Calculated properties

Formula, Space group, Method, Remark, Formation energy [eV per atom]
ordered InSe0.75S0.25, "P1, no. 1", rev-vdW-DF2, -, -0.5
MnNi4Pt4, "I4/mmm, no. 139", HSE06 hybrid DFT, doubtful: it includes the strain energy of another functional's geometry, -0.3
Y2Rh2Zn, Immm, PET-MAD-S 1.6 (machine-learned potential), -, -0.8
ordered Mg0.4Cd0.6Te, "Imm2, no. 44", r2SCAN meta-GGA, -, -0.8